Simulation summary

Crystal & System & Theory & Remark & Result \\
\hline
F/a-SiO$_{2}$ at 4.1 F atoms nm⁻² & surface Si atom (bonded to 3 O, and to O of the adsorbate; 3.3 Å below the adsorbate-free surface's top heavy atom) beside adsorbed atomic O, coverage 0.69 × 10¹⁴ cm⁻² & PBEsol ΔSCF on r2SCAN+rVV10 geometries & its lab check passed, but had no case like this; one small patch, and a learned potential made the glass; the surface is metastable, as it has a lower form; a bond of the surface opens & Si 2p3/2 binding energy (referenced to the vacuum level of the adsorbate-free surface, calibrated to one measured line) 109.07 eV; Si 2p3/2 relative binding energy (substrate line set to zero) -0.18 eV \\
clean C54-TiSi$_{2}$(001) & Si atom (in C3H9Si; bonded to 3 C, and to Si of the surface) of reacted SiMe3F (split into C3H9Si (on Si and Ti) and F (on Ti)), coverage 0.64 × 10¹⁴ cm⁻² & RPBE ΔSCF on r2SCAN+rVV10 geometries & its lab check passed, but had no case like this; the thin slab distorts; the surface is metastable, as it has a lower form; other products may be lower & E$_{B}$(Si 2p3/2) (E$_{F}$ = 0, calibrated to one experimental line) 100.05 eV; Si 2p3/2 relative binding energy (substrate line set to zero) 0.97 eV \\
clean (10$\bar{1}$0) surface of GaN & Si atom (in C4H13N2Si; bonded to H and 2 N, and to N of the surface) of reacted SiH(NMe2)3 (split into C4H13N2Si (on Ga and N) and C2H6N (on Ga)), coverage 1.01 × 10¹⁴ cm⁻² & r2SCAN ΔSCF on r2SCAN+rVV10 geometries & its lab check passed, but had no case like this; other products may be lower & Si 2p3/2 binding energy (referenced to the vacuum level of the adsorbate-free surface, calibrated to one measured line) 106.50 eV \\
bare (0001)-oriented β-Si$_{3}$N$_{4}$ surface & Si atom (bonded to 3 H and N; one of 3 alike) of intact adsorbed trisilylamine, coverage 0.67 × 10¹⁴ cm⁻² & r2SCAN ΔSCF on r2SCAN+rVV10 geometries & its lab check passed, but had no case like this; the surface is metastable, as it has a lower form; at best metastable, as a reacted form is lower & Si 2p3/2 binding energy (referenced to the vacuum level of the adsorbate-free surface, calibrated to one measured line) 107.71 eV; Si 2p3/2 relative binding energy (substrate line set to zero) 0.90 eV; initial-state Si 2p3/2 chemical shift referenced to the substrate signal 0.98 eV; screening component of the substrate-referenced silicon 2p3/2 binding-energy shift -0.08 eV \\